* CaP₂N₄ in Cc, neutral Ca monovacancy (VCa), 28-atom host supercell: r2SCAN (remark: doubtful) net μ_spin per cell 0.446 μ_B, maximum spin magnetic moment on a single atom 0.204 μ_B
* LiNbO3-type zinc metagermanate, Ag substituting for Zn (AgZn), substituted fraction x = 1/14: LDA net μ_spin per cell 1 μ_B, maximum spin magnetic moment on a single atom 0.396 μ_B
* BaNiGa₂ in Cmcm, Fe substituting for Ni (FeNi), substituted fraction x = 1/8: r2SCAN (remark: doubtful) net μ_spin per cell 2.358 μ_B
* Rb2PdI6 in I4/m, neutral I-on-Pd antisite, 36-atom cell: HSE03 (remark: doubtful) net μ_spin per cell 1 μ_B
* Rb2ReBr6 in Fm-3m, neutral Re interstitial, 36-atom cell: PBEsol (remark: not the ground state) net μ_spin per cell 9 μ_B, maximum spin magnetic moment on a single atom 1.908 μ_B
* WO3 in P-421m, Al substituting for W, 1 in 8: LDA net μ_spin per cell 3 μ_B, maximum spin magnetic moment on a single atom 1.081 μ_B
* La₄MnOS₆ in P6₃mc, neutral S monovacancy (VS) (3-fold site), 24-atom host supercell: LDA+U (remark: not the ground state) net μ_spin per cell 9.995 μ_B, maximum spin magnetic moment on a single atom 4.469 μ_B
* Mn₂Cl₂BrI in Cm, Ag substituting for Mn (AgMn) (next to 3 Br and 3 Cl), substituted fraction x = 1/8: rVV10 (remark: doubtful: the moment doesn't fit the electron count, so bands are partly filled on this k-mesh) net μ_spin per cell 4.979 μ_B, maximum spin magnetic moment on a single atom 4.367 μ_B
* HfAsO₄F in C2/m, neutral As monovacancy (VAs), 28-atom host supercell: PBEsol net μ_spin per cell 1 μ_B, maximum spin magnetic moment on a single atom 0.534 μ_B
* NaAcFeH6 in P3m1, neutral H interstitial, 27-atom cell: rSCAN net μ_spin per cell 1 μ_B, maximum spin magnetic moment on a single atom 0.428 μ_B
* post-titanite CaGe₂O₅, Ga substituting for Ge (GaGe) (5-fold site), substituted fraction x = 1/8: rev-vdW-DF2 net μ_spin per cell 0.999 μ_B, maximum spin magnetic moment on a single atom 0.187 μ_B
* NaRhS₂ in R-3m, neutral Rh-on-S antisite defect (RhS), 28-atom host supercell: PBEsol net μ_spin per cell 1 μ_B, maximum spin magnetic moment on a single atom 0.547 μ_B